DFT results

r2SCAN+rVV10 shifted to the HSE06 gap run on HgCdTe2 (R3m) finished: ordinary index no at 589 nm (E ⊥ c) = 3.27, RI at 589 nm (along c) = 3.36